{"formula": "a bilayer of GaSe-type Ga2SSe (Se-Ga-Ga-S from the bottom) on GaSe-type Ga2SSe (S-Ga-Ga-Se from the bottom) in AbbA BccB stacking", "case": "sites lettered from the bottom, anions in capitals", "xc": "HSE06 on r²SCAN+rVV10 geometries", "remark": "not checked against measurements", "difference in mean electrostatic potential at the atomic sites (upper layer minus lower) [mV]": -15.5}